Computed values

BiMnRhSe4 (R3m) by r2SCAN+rVV10 → ρ 7.27 g/cm³, energy above the convex hull of competing phases 112 meV/atom, E_coh 3.74 eV/atom
Mo3O5 (P2_1/c) by r2SCAN+U → ρ 6.50 g/cm³, energy above the convex hull of competing phases 49 meV/atom